C(0001) (P6$_3$/mmc)/CuGaTe$_2$(110) (I$\bar{4}$2d) interface by r²SCAN+rVV10 (remark: this method failed a lab check: work of separation) → work of separation 0.23 J m-2
Ba$_2$MgWO$_6$(111) (Fm$\bar{3}$m)/Sb$_2$Te$_3$(0001) (R$\bar{3}$m) interface by r²SCAN+rVV10 → work of separation 0.41 J m-2, minimum atom–atom distance between film and substrate 2.89 Å, dipole-induced potential shift at the interface -0.43 eV
TaMoN(001) (P4/nmm)/CdSe(10$\bar{1}$0) (P6$_3$mc) interface by r²SCAN+rVV10 (remark: this method failed a lab check: work of separation) → work of separation 0.79 J m-2
TaSi$_2$(10$\bar{1}$0) (P6$_4$22)/Te$_3$SeO$_8$(001) (P$\bar{1}$) interface by r²SCAN+rVV10 → minimum atom–atom distance between film and substrate 1.63 Å, dipole-induced potential shift at the interface -1.16 eV
CaMnO$_3$(001) (Pnma)/CaCN$_2$(01$\bar{1}$2) (R$\bar{3}$m) interface by r²SCAN+rVV10 → work of separation 1.27 J m-2, minimum atom–atom distance between film and substrate 2.28 Å, dipole-induced potential shift at the interface 0.37 eV
PtGeSe(010) (Pca2$_1$)/Cu$_2$HgSiTe$_4$(001) (I$\bar{4}$2m) interface by r²SCAN+rVV10 → work of separation 0.84 J m-2, minimum atom–atom distance between film and substrate 2.37 Å, dipole-induced potential shift at the interface 0.98 eV
BaO(100) (Fm$\bar{3}$m)/InSb(110) (F$\bar{4}$3m) interface by r²SCAN+rVV10 → work of separation 0.51 J m-2, minimum atom–atom distance between film and substrate 2.13 Å, dipole-induced potential shift at the interface -2.38 eV
film of Ag(111) on O-terminated delafossite-structured PdCoO$_2$(0001) by r²SCAN+rVV10 → work of separation 2.53 J m-2, work of adhesion (capped at twice the metal surface energy) 2.48 J m-2, θ$_c$ 0 °, separation between the metal and substrate slabs 2.09 Å
I4/mmm Ca4Sb2O(001) on Pnnm CaBr2(010) by r²SCAN+rVV10 → work of separation 0.25 J m-2, minimum atom–atom distance between film and substrate 3.12 Å, dipole-induced potential shift at the interface -0.47 eV
amorphous BeO/InAs heterojunction by dielectric-dependent PBE0 (remark: a learned potential made the glass; this method failed its lab check) → calculated insulator band gap 8.335 eV
film of Ta(110) on ZrO$_2$(100) (polar orthorhombic hafnia type) by r²SCAN+rVV10 with HSE06 band edges → n-type Schottky barrier 1.28 eV
Ca$_4$P$_2$O(001) (I4/mmm)/Ba$_2$ZnN$_2$(001) (I4/mmm) interface by r²SCAN+rVV10 → work of separation 1.03 J m-2, minimum atom–atom distance between film and substrate 2.30 Å, dipole-induced potential shift at the interface 2.43 eV